HfNb2MoC4 in C2/m, (010) surface, 6.3 Å film by PBEsol -> specific surface energy 3.2 J/m²
hexagonal YbZnSn in P63mc, (10-10) surface plane, 4.0 Å thick layer by r2SCAN (remark: doubtful) -> DOS near EF (about ±0.2 eV) 2.370 states/eV per atom